NiSn(BO3)2 [No. 148]
functional: DFT-r2SCAN
ρ: 5.19 g cm⁻³
energy relative to competing phases: -26 meV per atom
energy of cohesion: 5.84 eV per atom

RuGe2 (ruthenium germanide) [No. 12]
functional: DFT-r2SCAN
ρ: 8.76 g cm⁻³
energy relative to competing phases: 46 meV per atom
energy of cohesion: 4.91 eV per atom
density of states at the Fermi energy: 0.16 per eV per atom